{"compound": "H atom adsorbed on Ir(111) at a N precoverage of 5.8 nm⁻²", "system": "supercell area of 1.03 nm²", "method": "rev-vdW-DF2", "shortest bond from adsorbate H to surface Ir [Å]": 1.60}